Computed values

crystal; space group; functional; remark; ΔH_mix relative to CaAlSiO4F (C2/c) and SrAlSiO4F (C2/c) [meV per atom]
SrCaAl2Si2O8F2; C2; HSE06; doubtful: it includes the strain energy of another functional's geometry; 1.116